First-principles data

orthorhombic HgCdS2 (Pna21) (under biaxial strain of -0.75% in the (001) plane) was studied in Stillinger-Weber (force field), where its E_strain equals 1.140 meV/atom and its avg. in-plane stress (+ = tension) equals -0.979 GPa.